- Cr<sub>2</sub>PbRb<sub>2</sub>O<sub>8</sub>(11-20) surface in R-3m, terminated by 2 O over Rb<sub>2</sub>PbCr<sub>2</sub>O<sub>4</sub>, from the bulk band edges: HSE06 hybrid DFT valence band maximum below the vacuum level 7.68 eV
- wurtzite GaN, Be<sub>Ga</sub>–P<sub>N</sub> pair: HSE06 hybrid DFT (remark: Be_Ga–P_N can rearrange into a lower defect) E<sub>b</sub> (positive = bound) for Fermi level in the middle of the gap 0.41 eV, E<sub>b</sub> (positive = bound) for Fermi level at the conduction band minimum 0.41 eV, E<sub>b</sub> (positive = bound) for neutral pair from neutral constituents 1.15 eV
- m-HfO<sub>2</sub>, F<sub>O</sub>–V<sub>Hf</sub> pair: r2SCAN meta-GGA (remark: the host may rearrange around F_O–v_Hf(+1); the host may rearrange around F_O–v_Hf(0)) (+1/0) thermodynamic transition level above the valence band edge 0.43 eV
- Zn4SeS3 in P-43m, interstitial S: HSE06 hybrid DFT (+2/+1) thermodynamic transition level above the valence band edge 0.13 eV, (+2/+1) thermodynamic transition level below the conduction band edge 2.92 eV, (+1/0) thermodynamic transition level above the valence band edge 0.43 eV, (+1/0) thermodynamic transition level below the conduction band edge 2.63 eV, (0/-2) thermodynamic transition level above the valence band edge 2.90 eV, (0/-2) thermodynamic transition level below the conduction band edge 0.16 eV
- GaIrY(001) surface in Pnma, terminated by Y over Ir: r2SCAN meta-GGA workfunction 2.93 eV
- anatase TiO<sub>2</sub> in I4<sub>1</sub>/amd, Y<sub>Ti</sub>–Y<sub>Ti</sub> pair: r2SCAN meta-GGA (remark: the host may rearrange around Y_Ti–Y_Ti(+1)) (+1/0) thermodynamic transition level above the valence band edge 0.18 eV
- GaPd<sub>5</sub>P(100) surface in P4/mmm, terminated by half a plane of Pd<sub>2</sub>Ga over Pd<sub>3</sub>P: r2SCAN meta-GGA workfunction 4.52 eV
- Ba2InSbSe5 in Cmc21, (010) surface, ending in Se over Se, from the bulk band edges: HSE06 hybrid DFT valence band maximum below the vacuum level 5.77 eV
- NiLiCl<sub>4</sub> in P-1: r²SCAN+U+rVV10 net magnetization 0.00 μB per atom
- wurtzite-stannite CdCu<sub>2</sub>GeS<sub>4</sub> in Pmn2<sub>1</sub>, Sb<sub>Ge</sub>: r²SCAN with HSE06 band edges (+1/0) thermodynamic transition level above the valence band edge 0.90 eV, (+1/0) thermodynamic transition level below the conduction band edge 0.77 eV, (0/-1) thermodynamic transition level above the valence band edge 1.40 eV, (0/-1) thermodynamic transition level below the conduction band edge 0.27 eV
- C in Fd-3m, B<sub>C</sub>–Sn<sub>C</sub> pair: r2SCAN meta-GGA E<sub>b</sub> (positive = bound) for B<sub>C</sub><sup>-1</sup> + Sn<sub>C</sub><sup>0</sup> → (B<sub>C</sub>–Sn<sub>C</sub>)<sup>-1</sup> -1.10 eV
- Ca2TiO4 in Fddd, (001) surface, ending in 2 O over Ca2Ti, from the bulk band edges: r2SCAN meta-GGA valence band maximum below the vacuum level 6.87 eV
- Pd<sub>5</sub>Mn<sub>3</sub> in Cmmm, Mn–Pd exchange defect, charge: 0: r2SCAN meta-GGA site-exchange energy for two neighboring atoms 0.32 eV
- TaLiO<sub>3</sub> in Pnma, Ni<sub>Li</sub>: r²SCAN with HSE06 band edges (remark: further charges may be stable) unpaired-spin count for q = +3 0.00, unpaired-spin count for q = +2 1, unpaired-spin count for q = +1 2, unpaired-spin count for q = 0 1
- α-Al<sub>2</sub>O<sub>3</sub>, La<sub>Al</sub>–O<sub>i</sub> pair: r2SCAN meta-GGA metastable (0/-1) thermodynamic transition level above the valence band edge 3.81 eV, metastable (-1/-2) thermodynamic transition level above the valence band edge 3.07 eV
- In<sub>2</sub>Ba<sub>2</sub>O<sub>5</sub>(10-1) surface in C2/c, terminated by In<sub>2</sub>O<sub>3</sub> over Ba<sub>2</sub>O<sub>2</sub>, from the bulk band edges: r2SCAN meta-GGA EA 4.44 eV
- monoclinic ZrO<sub>2</sub> in P2<sub>1</sub>/c, La<sub>Zr</sub>–La<sub>Zr</sub> pair: HSE06 hybrid DFT (remark: the host may rearrange around La_Zr–La_Zr(+2)) total magnetic moment in charge state +2 2 μB
- (100)-oriented C10H8CdClN3O2 surface in P-1, terminated by half a plane of H, with H beneath: r²SCAN+rVV10 azimuthally averaged tensile surface stress 0.0 N/m
- zinc blende ZnSe, N<sub>Se</sub>–H<sub>i</sub> pair: HSE06 hybrid DFT E<sub>b</sub> (positive = bound) for N<sub>Se</sub><sup>-1</sup> + H<sub>i</sub><sup>+1</sup> → (N<sub>Se</sub>–H<sub>i</sub>)<sup>0</sup> 2.19 eV
- γ-GdH<sub>3</sub>(10-11) surface, terminated by 2 H over H and Gd: r2SCAN meta-GGA azimuthally averaged tensile surface stress 0.8 N/m
- Os<sub>2</sub>YbSi<sub>2</sub>(103) surface in I4/mmm, terminated by Os over Si: r2SCAN meta-GGA γ<sub>surf</sub> 1.92 J/m^2
- V<sub>3</sub>BaO<sub>8</sub>(10-1) surface in P2<sub>1</sub>/m, terminated by O over V, O, 2 O and VO<sub>2</sub>, from the bulk band edges: r²SCAN+U EA 5.26 eV
- AlZn<sub>2</sub>O<sub>2</sub>N in Cmc2<sub>1</sub>, Al<sub>Zn</sub>, in equilibrium with the host's decomposition products: r²SCAN with HSE06 band edges defect formation energy ΔH<sub>D</sub>,q (q = +1, E<sub>F</sub> = E<sub>V</sub>) -2.03 eV, defect formation energy ΔH<sub>D</sub>,q (q = 0, E<sub>F</sub> = E<sub>V</sub>) 1.23 eV
- ordered Cd<sub>0.25</sub>Zn<sub>0.75</sub>Se in P-4m2, hole trapped by its own lattice distortion: r²SCAN+rVV10 (remark: no self-trapped carrier was found) energy gain upon self-trapping 0.00 eV
- PdSrF<sub>4</sub> in I4/mcm: r2SCAN meta-GGA E_above_hull 0.0 meV/atom, cohesion energy 4.41 eV atom⁻¹, theoretical density 4.95 g/cm³; vs measured: density = 5 g/cm³ (KBrF4 type, X-ray)
- tetragonal TiPbO<sub>3</sub>, self-trapped electron polaron: r2SCAN meta-GGA (remark: no self-trapped carrier was found) energy gain upon self-trapping 0.00 eV
- SnZrS<sub>3</sub> in Pnma, V<sub>Sn</sub>, optimal growth conditions for forming the defect: r²SCAN+rVV10 with HSE06 band edges (remark: further charges may be stable) defect formation energy ΔH<sub>D</sub>,q (q = +2, E<sub>F</sub> = E<sub>V</sub>) 1.42 eV, defect formation energy ΔH<sub>D</sub>,q (q = 0, E<sub>F</sub> = E<sub>V</sub>) 1.81 eV, defect formation energy ΔH<sub>D</sub>,q (q = -1, E<sub>F</sub> = E<sub>V</sub>) 2.68 eV, defect formation energy ΔH<sub>D</sub>,q (q = -2, E<sub>F</sub> = E<sub>V</sub>) 2.76 eV
- Tl<sub>3</sub>Y<sub>5</sub>(10-10) surface in P6<sub>3</sub>/mcm, terminated by Y over Y and Tl and, on the other side, terminated by YTl over Y: r2SCAN meta-GGA averaged surface energy E<sub>surf</sub> 1.09 J/m^2, directionally averaged mean tensile surface stress f 0.5 N/m
- ordered W<sub>0.5</sub>Mo<sub>0.5</sub>O<sub>2</sub> in P-1: r2SCAN meta-GGA mean atomic volume 11.1 Å^3/atom
- ordered BeTe<sub>0.75</sub>Se<sub>0.25</sub> in P-4m2, Se<sub>Te</sub>, 2f (0.5, 0.5, 0.26), growth limit minimizing the defect's ΔH<sub>f</sub>: r²SCAN with HSE06 band edges defect formation energy ΔH<sub>D</sub>,q (q = 0, E<sub>F</sub> = E<sub>V</sub>) 0.11 eV
- C<sub>20</sub>H<sub>44</sub>Li<sub>2</sub>N<sub>4</sub>(100) surface in P-1, terminated by H (out of 3 H) over 2 H (out of 3 H) and CH: r²SCAN+rVV10 azimuthally averaged tensile surface stress 0.0 N/m
- orthorhombic MnP(101) surface, terminated by P over P and 2 Mn: r2SCAN meta-GGA azimuthally averaged tensile surface stress 0.5 N/m